Relaxed structures from a DFT study of C on B's site next to O on N's site in BN (F-43m)

They can include metastable forms and reference structures, such as a clean host or a free molecule. Learned potentials proposed many of the starting structures, and made any amorphous part.

A periodic cell (B127CN127O, charge -1, net moment 1 μB), relaxed in r2SCAN:
256
Lattice="-7.2192 7.2192 7.2192 7.2192 -7.2192 7.2192 7.2192 7.2192 -7.2192" pbc="T T T"
B 7.268 5.394 -5.393
B 5.426 7.205 -5.403
N 8.206 4.585 -4.584
N 4.512 4.502 -4.502
N 6.326 6.303 -4.501
N 4.521 8.117 -4.504
B 9.027 5.408 -3.653
B 5.433 5.387 -3.605
B 3.615 7.214 -3.607
B 7.221 7.205 -3.607
B 5.416 9.019 -3.606
B 6.983 3.178 -3.177
O 8.457 2.884 -2.884
N 4.433 2.71 -2.709
N 6.285 4.477 -2.651
N 4.512 6.309 -2.702
N 8.121 6.306 -2.711
N 2.706 8.122 -2.707
N 6.317 8.119 -2.705
N 4.51 9.926 -2.708
C 6.691 2.083 -2.082
B 3.571 1.803 -1.802
B 10.847 1.806 -1.806
B 5.305 3.648 -1.766
B 9.12 3.644 -1.834
B 3.584 5.431 -1.801
B 7.218 5.39 -1.816
B 5.414 7.213 -1.806
B 3.607 9.025 -1.804
N 4.477 0.894 -0.893
N 11.743 0.9 -0.899
N 2.685 2.712 -0.894
N 6.181 2.704 -0.89
N 9.95 2.709 -0.914
N 0.896 4.52 -0.895
N 4.453 4.537 -0.88
N 8.128 4.476 -0.936
N 2.692 6.33 -0.898
N 6.314 6.307 -0.904
N 0.899 8.129 -0.897
N 4.512 8.12 -0.903
N 2.707 9.927 -0.902
N 0.901 11.728 -0.9
N 8.2 0.838 -0.837
B 0.006 -0.001 0.002
B 3.595 -0.002 0.003
B 7.257 0.023 -0.023
B 10.838 -0.007 0.007
B 1.794 1.807 0.006
B 5.372 1.786 0.022
B 9.014 1.771 -0.029
B -0.002 3.614 0.007
B 3.579 3.617 0.017
B 7.218 3.577 -0.025
B 1.795 5.426 0.01
B 5.402 5.418 0.001
B 9.027 5.399 -0.015
B -0.002 7.229 0.008
B 3.605 7.226 0.003
B 7.217 7.212 -0.009
B 1.801 9.034 0.011
B 0.002 10.827 0.015
N 0.908 -0.883 0.884
N 4.518 -0.895 0.896
N 8.129 -0.917 0.917
N 11.743 -0.911 0.912
N -0.899 0.899 0.909
N 2.7 0.91 0.904
N 6.313 0.906 0.899
N 9.953 0.9 0.918
N 0.896 2.711 0.911
N 4.488 2.71 0.915
N 8.115 2.697 0.885
N -0.901 4.52 0.911
N 2.69 4.52 0.916
N 6.31 4.498 0.884
N 9.926 4.504 0.894
N 0.899 6.331 0.917
N 4.508 6.32 0.906
N 8.118 6.302 0.888
N -0.905 8.123 0.912
N 2.71 8.128 0.906
N 0.901 9.931 0.914
N -0.893 11.72 0.917
B 3.619 -1.793 1.794
B 7.228 -1.801 1.802
B 10.836 -1.81 1.81
B 1.808 0.001 1.802
B 5.421 0.006 1.798
B 9.033 -0.002 1.801
B -0.002 1.801 1.812
B 3.599 1.809 1.812
B 7.217 1.803 1.792
B 10.836 1.795 1.807
B -1.804 3.609 1.808
B 1.794 3.615 1.816
B 5.408 3.606 1.803
B 9.019 3.597 1.791
B -0.003 5.427 1.818
B 3.604 5.42 1.813
B 7.216 5.402 1.793
B 1.808 7.234 1.821
B 5.417 7.219 1.803
B -0.001 9.035 1.83
B 3.638 9.036 1.786
B -1.786 10.825 1.833
B 1.808 10.873 1.812
N 4.535 -2.695 2.696
N 8.12 -2.708 2.708
N 2.735 -0.876 2.699
N 6.323 -0.895 2.704
N 9.931 -0.906 2.713
N 0.901 0.901 2.711
N 4.517 0.913 2.706
N 8.123 0.905 2.703
N -0.903 2.708 2.712
N 2.699 2.711 2.714
N 6.315 2.709 2.704
N 9.926 2.704 2.703
N 0.897 4.521 2.717
N 4.509 4.514 2.708
N 8.116 4.503 2.698
N -0.909 6.336 2.722
N 2.707 6.326 2.716
N 6.318 6.309 2.7
N 4.526 8.121 2.702
N 0.909 8.156 2.744
N -0.934 9.871 2.743
N 2.773 9.934 2.664
B 3.646 -3.593 3.594
B 7.221 -3.606 3.607
B 10.797 -3.607 3.607
B 5.426 -1.793 3.603
B 9.018 -1.799 3.609
B 3.619 0.009 3.601
B 7.221 0.008 3.605
B 1.8 1.803 3.613
B 5.415 1.81 3.607
B 9.023 1.804 3.605
B -0.003 3.613 3.614
B 3.605 3.613 3.614
B 7.216 3.606 3.606
B 10.824 3.606 3.607
B -1.811 5.417 3.613
B 1.8 5.429 3.622
B 5.415 5.412 3.611
B 9.013 5.403 3.605
B -0.001 7.244 3.643
B 3.619 7.225 3.617
B 7.217 7.213 3.606
B -1.914 8.986 3.572
B 1.901 9.054 3.576
N 4.534 -4.507 4.508
N 8.116 -4.51 4.511
N 2.773 -2.663 4.505
N 6.323 -2.701 4.512
N 9.907 -2.698 4.514
N 4.533 -0.884 4.51
N 8.118 -0.894 4.512
N 2.707 0.903 4.512
N 6.32 0.911 4.512
N 0.901 2.709 4.513
N 4.51 2.709 4.513
N 8.12 2.706 4.511
N -0.905 4.516 4.51
N 2.707 4.517 4.516
N 6.316 4.508 4.512
N 9.918 4.506 4.509
N -2.731 6.305 4.51
N 0.896 6.334 4.523
N 4.52 6.315 4.513
N 8.115 6.309 4.509
N -1.038 8.11 4.516
N 2.73 8.134 4.511
B 7.219 -5.414 5.415
B 5.424 -3.606 5.414
B 9.011 -3.603 5.418
B 3.638 -1.785 5.403
B 7.218 -1.796 5.416
B 1.801 -0.011 5.405
B 5.421 0.01 5.413
B 9.017 0.01 5.417
B -0.001 1.803 5.41
B 3.607 1.805 5.414
B 7.218 1.809 5.417
B -1.804 3.613 5.41
B 1.804 3.615 5.416
B 5.416 3.607 5.42
B 9.02 3.607 5.417
B -3.62 5.408 5.411
B -0.002 5.428 5.417
B 3.617 5.413 5.425
B 7.217 5.408 5.419
B -1.847 7.198 5.434
B 1.795 7.249 5.449
B 5.42 7.215 5.419
N 8.116 -6.313 6.314
N 6.321 -4.51 6.321
N 4.526 -2.702 6.318
N 2.71 -0.905 6.311
N 6.32 -0.895 6.321
N 0.899 0.898 6.31
N 4.512 0.904 6.319
N -0.899 2.708 6.309
N 2.706 2.707 6.317
N 6.317 2.705 6.321
N -2.702 4.514 6.306
N 0.904 4.517 6.315
N 4.521 4.504 6.322
N -4.519 6.316 6.31
N -0.906 6.321 6.314
N 2.733 6.302 6.32
N 6.32 6.311 6.321
B 5.42 -5.419 7.224
B 3.619 -3.616 7.214
B 5.417 -1.803 7.22
B 3.605 -0.002 7.213
B -1.798 1.807 7.21
B 1.798 1.803 7.21
B 5.414 1.807 7.226
B -3.6 3.619 7.21
B 0.002 3.615 7.212
B 3.615 3.608 7.225
B -5.411 5.418 7.219
B -1.798 5.422 7.214
B 1.814 5.419 7.222
B 5.426 5.404 7.234
N 4.52 -4.512 8.124
N 4.508 -0.905 8.119
N -0.899 0.899 8.115
N 2.692 0.898 8.109
N -2.686 2.71 8.104
N 0.899 2.707 8.114
N 4.512 2.702 8.131
N -4.484 4.521 8.095
N -0.896 4.516 8.115
N 2.712 4.507 8.125
B 3.604 -1.812 9.019
B 1.795 -0.009 9.013
B 5.402 0 9.021
B -0.001 1.804 9.016
B 3.584 1.801 9.008
B -1.793 3.616 9.013
B 1.799 3.611 9.019
N 4.509 -2.707 9.925
N 2.69 -0.916 9.919
N 0.896 0.896 9.919
N 4.453 0.881 9.902
N -0.896 2.708 9.921
N 2.688 2.706 9.918
B 3.579 -0.016 10.823
B -1.795 1.806 10.826
B 1.792 1.802 10.823
N -0.898 0.899 11.73
N 2.685 0.895 11.728
B 1.794 -0.005 12.633
